When a Si(S) center (site 3 of 4) in 6R-tantalum disulphide (1/16 substitution) is calculated with r2SCAN+D3(BJ), the unit-cell parameter a is 3.334 Å, the length of lattice vector c is 35.46 Å, the avg. dopant–NN distance (3 neighbors) is 2.593 Å and the lattice volume change on a per-atom basis is -1.249 %.